Simulation summary

[r2SCAN+U+rVV10 with independent particles and r2SCAN+U+rVV10's gap, at long wavelengths] infinite-layer CuCaO2: long-wave birefringence by independent particles = 0.740, long-wave refractive index by independent particles = 2.57
[r2SCAN+U with independent particles and r2SCAN+U's gap, at long wavelengths] CuNa4O3 in Immm: long-wave birefringence by independent particles = 0.531, long-wave refractive index by independent particles = 2.01